[PET-OMat-S (machine-learned potential)] IrNi (R-3m), Cu substituting for Ni, 1 in 16: ΔE_sub = 0.2 eV
[MACE-MPA-0 (machine-learned potential)] rhombohedral Ag3NO3Se (#161), substitutional germanium on the oxygen site (Ge_O), 1/12 substitution: ΔE_sub = 1.3 eV
[DFT (PBEsol)] cubic AlCa3O (#221), substitutional sodium on the calcium site (Na_Ca), 1/24 substitution (remark: doubtful): ΔE_sub = 1.2 eV
[optB88-vdW] orthorhombic Zr3GeO8 (#42), substitutional hydrogen on the oxygen site (H_O) (4-fold site), 1/16 substitution (remark: doubtful: it includes the strain energy of another functional's geometry): ΔE_sub = 5.3 eV
[DFT (r2SCAN)] Mg2CdZnO4 (P-4m2), Ga substituting for Zn, 1 in 8: ΔE_sub = -0.5 eV
[DFT (r2SCAN)] trigonal In3Pt2 (#164), substitutional gallium on the platinum site (Ga_Pt), 1/12 substitution (remark: doubtful): ΔE_sub = 2.1 eV
[DFT (r2SCAN)] chalcopyrite AlCuTe2, substitutional titanium on the copper site (Ti_Cu), 1/8 substitution: ΔE_sub = 1.2 eV
[DFT-LDA] trigonal Zn4Hg3CdS8 (#156), substitutional gallium on the zinc site (Ga_Zn) (site 2 of 4), 1/12 substitution (remark: doubtful: it includes the strain energy of another functional's geometry): ΔE_sub = 1.1 eV
[TPSS] tetragonal SnMg7 (#139), substitutional indium on the tin site (In_Sn), 1/9 substitution (remark: doubtful: it includes the strain energy of another functional's geometry): ΔE_sub = 0.3 eV
[DFT (r2SCAN)] Pd5Au2Cu (Pbam), Li substituting for Pd (site 3 of 3), 1 in 20: ΔE_sub = -1.1 eV
[DFT (PBEsol)] monoclinic SrB2S4 (#10), substitutional tellurium on the sulfur site (Te_S) (site 2 of 2), 1/16 substitution: ΔE_sub = 1.7 eV
[DFT (PBEsol)] tetragonal BaO2 (I4/mmm), Hf substituting for Ba, 1 in 16 (remark: doubtful: the cells may differ in a second way, such as a distortion that only some of them made, so their differences needn't come from the stated change): ΔE_sub = -1.0 eV
[SevenNet-0 (machine-learned potential)] tetragonal Ir4NbMg3 (#123), substitutional lead on the magnesium site (Pb_Mg) (site 3 of 3), 1/12 substitution: ΔE_sub = 1.7 eV
[DFT (r2SCAN)] rhombohedral AlTi3C (#166), substitutional selenium on the carbon site (Se_C), 1/7 substitution: ΔE_sub = 3.2 eV
[DFT-LDA] cubic RuO2 (#205), substitutional selenium on the oxygen site (Se_O), 1/32 substitution (remark: doubtful: it includes the strain energy of another functional's geometry): ΔE_sub = 4.6 eV
[DFT (r2SCAN)] tetragonal YNbO4 (I41/a), Te substituting for Nb, 1 in 10: ΔE_sub = 7.9 eV